Task: estimate the HSE06 result for the O–C complex (O_i–C_Si) in 4H-SiC (remark: C_Si–O_i(+1) can rearrange into a lower defect; C_Si–O_i can rearrange into a lower defect).
Answer: metastable transition level ε(2+/+) measured from the VBM 0.10 eV and metastable transition level ε(2+/+) measured down from the CBM 3.04 eV

Task: estimate the r2SCAN result for the (010) surface of Mg2Cu in Fddd (ending in Mg over Mg2Cu2).
Answer: Δz of surface Mg (positive away from the slab center) 0.02 angstrom